Simulation summary

| Crystal | System | Functional | Remark | Isotropic HFCC of titanium-47 [MHz] | Axial component of the ⁴⁷Ti hyperfine tensor, (A∥ − a_iso)/2 [MHz] |
|---|---|---|---|---|---|
| anatase (titanium dioxide) | N_O–Al_Ti pair, charge +1, spin 1/2, about Cs symmetry, nucleus: Ti with 6 O at 1.91 to 1.97 Å, 4.3 Å from the atom with the most spin, mean of 2 alike | r2SCAN on HSE06 geometries | in a test radical the isotropic part was over 25% off the all-electron value | -1.17 | -0.14 |